HSE06 on r2SCAN+rVV10 geometries run on zinc blende AlN with Fe on 16.7% of the cation sites, stress-free, one quasi-random Al40Fe8N48 cell (remark: this method missed its lab check; an electronic state is unsure) finished: calculated band-gap energy (counting any defect levels) = 2.02 eV
HSE06 on r2SCAN+rVV10 geometries run on polar orthorhombic Hf0.75Zr0.25O2 (space group 29) with a cation-site Ti fraction of 3.12%, 0 GPa, one Hf23Zr8TiO64 quasirandom supercell, spatially uniform +P to −P switching, tetragonal pathway finished: calculated band-gap energy (at the transition state) = 5.04 eV